Ag2TaSbO6 (space group R-3) was studied in SevenNet-0 (machine-learned potential), where its volume equals 12.4 Å³ per atom.
Within PBEsol, an As substitutional on Se in BaNiSe2 (space group R-3m) (1-in-16 replacement) is found to have a lattice constant a of 4.096 Å, a c of 19.27 Å, an average bond length at the dopant site (3 nearest neighbors) of 2.431 Å and a ΔV/V (per-atom volumes) of -0.635 %.
Within PBE0@PBE, the (10-10) surface of 4H-SiC (space group P63mc) (10.7 Å film, hydrogen-capped) is found to have an ionization potential of 5.95 eV.
Within PBE+D3(BJ), a two-dimensional structure of ScGaS3 (space group P3m1) (3 layers thick) is found to have a cleaving energy of 0.61 J/m^2.
Cu4BiAs3S4 (space group Pm) was studied in LDA, where its N(E) within ~0.4 eV of E_F equals 0.132 states/eV per atom.
Within PBE, a (110)-oriented surface of NiCuAl2 (space group P4/mmm) (t_film = 6.2 Å) is found to have a specific surface energy of 1.27 J/m^2.
Cd8TeS3Se4 (space group R3m) was studied in Stillinger-Weber (force field), where its Hill shear modulus equals 32.43 GPa, its Young's modulus (Voigt–Reuss–Hill average) equals 81.22 GPa, its second-order elastic constant C11 equals 100.6 GPa, its second-order elastic constant C12 equals 33.47 GPa, its second-order elastic constant C13 equals 29.98 GPa and its second-order elastic constant C33 equals 104.0 GPa.
An Au substitutional on Rh in CuAl2-type Zr2Rh (1-in-8 replacement) was studied in LDA (remark: doubtful: it includes the strain energy of another functional's geometry), where its substitution energy E_sub equals 0.29 eV.
Within PBE, a Te substitutional on Bi in La4BiSb3 (space group Pm-3m) (1-in-4 replacement) is found to have a lattice constant a of 6.566 Å, an average bond length at the dopant site (6 nearest neighbors) of 3.297 Å and a ΔV/V (per-atom volumes) of -0.271 %.
Within PBE, NbWS2Se2 (space group Cm) is found to have a N(E) within ~0.4 eV of E_F of 0.431 states/eV per atom.
A (110)-oriented surface of Mn2FeNi (space group P4/mmm) (t_film = 8.0 Å) was studied in PBEsol (remark: doubtful), where its average nearest-neighbor distance equals 2.374 Å, its separation of the film's two opposite outermost atomic planes equals 6.264 Å and its closest atom–atom distance equals 2.284 Å.
A two-dimensional structure of Sn3S2Te2Se2 was studied in PBE+D3 (remark: doubtful: it includes the strain energy of another functional's geometry), where its E_mix (reference: Sn3S2Se4 and Sn3S2Te4 sheets of the same type) equals -11.02 meV/atom.
Within PBEsol, a (0001)-oriented surface of InGaO3 (space group R-3) (t_film = 14.1 Å) is found to have an E_vac − E_CBM of 4.45 eV.
A (11-20)-oriented surface of In3Al2PAs4 (space group R3m) (t_film = 4.2 Å) was studied in PBE, where its specific surface energy equals 0.40 J/m^2.
Within r2SCAN, a neutral vacant Ti site (site 1 of 2) in HfZrTi2O8 (space group I-4) (periodic cell with 24 atoms) is found to have a total spin magnetic moment of the cell of 4 Bohr magnetons and a maximum local spin moment of 0.711 Bohr magnetons.
Within LDA, a neutral vacant Ti site (site 2 of 2) in HfTi3O8 (space group Cmmm) (24-atom host supercell, chemical potentials taken from the elemental phases) (remark: doubtful: it includes the strain energy of another functional's geometry) is found to have a defect formation enthalpy ΔH_f of 16.07 eV.
The (010) surface of ZrTiSi4 (space group Pmmn) (5.4 Å film) was studied in LDA, where its specific surface energy equals 1.96 J/m^2.
Within PBE, a (0001)-oriented surface of hcp Ni (space group P63/mmc) (t_film = 15.9 Å) is found to have a work function φ of 5.15 eV. Experimentally, Ni (fcc, Fm-3m) has a work function of 5 eV (photoelectric).
Al8GeP7 (space group P-4m2) (two widely spaced dopants) was studied in rVV10, where its calculated widest gap in the density of states around E_F equals 0.887 eV and its calculated E_LUMO − E_HOMO equals 0.000 eV.
Within PBE, MnFeCo (space group Fmm2) is found to have a volume of 11.4 Å³ per atom.
A (110)-oriented surface of IrCuAl2 (space group P4/mmm) (t_film = 10.5 Å) was studied in PBE (remark: doubtful: it includes the strain energy of another functional's geometry), where its specific surface energy equals 1.47 J/m^2.
Within PBE, a B substitutional on C in Ca2Si3C (space group R32) (1-in-4 replacement) is found to have a lattice constant a of 8.392 Å, a c of 10.69 Å, an average bond length at the dopant site (3 nearest neighbors) of 2.089 Å and a ΔV/V (per-atom volumes) of 0.971 %.
Within LDA, a neutral vacant Cr site in TiCrC2 (space group R-3m) (28-atom host supercell, chemical potentials taken from the elemental phases) (remark: doubtful: it includes the strain energy of another functional's geometry) is found to have a defect formation enthalpy ΔH_f of 5.20 eV.
Within PBE, MgCdZn2O4 (space group Amm2) is found to have a Hill shear modulus of 29.18 GPa and a Young's modulus (Voigt–Reuss–Hill average) of 80.05 GPa.
A Ni substitutional on Fe in gamma-NaFeO2 (1-in-8 replacement) was studied in PBEsol, where its total spin magnetic moment of the cell equals 2 Bohr magnetons and its maximum local spin moment equals 3.428 Bohr magnetons.
Within PBE+D3(BJ), a two-dimensional structure of Sb4SSe2Te3 (space group Cm) (2 layers thick) (remark: doubtful) is found to have an E_vac − E_CBM of 4.16 eV.
Within PBEsol, a (001)-oriented surface of tetragonal scheelite BiVO4 (t_film = 8.7 Å) is found to have an E_vac − E_CBM of 5.25 eV.
The (001) surface of ullmannite-type PdSbS (space group P213) (12.5 Å film) was studied in PBE, where its average nearest-neighbor distance equals 2.508 Å, its separation of the film's two opposite outermost atomic planes equals 10.95 Å and its closest atom–atom distance equals 2.463 Å.
YCo4Ni (space group Cmmm) was studied in PBEsol, where its magnetic moment per atom equals 1.01 μ_B/atom.
Within PBE, a neutral native Ga interstitial in GaAlN2 (space group P3m1) (36-atom host supercell, chemical potentials taken from the elemental phases) is found to have a defect formation enthalpy ΔH_f of 8.90 eV.
A (010)-oriented surface of IrPtGeSi (space group P21/m) (t_film = 5.4 Å) was studied in LDA (remark: doubtful: it includes the strain energy of another functional's geometry), where its specific surface energy equals 1.98 J/m^2.
Within PBEsol, a (001)-oriented surface of clausthalite (PbSe) (t_film = 9.1 Å) is found to have an ionization potential of 4.46 eV.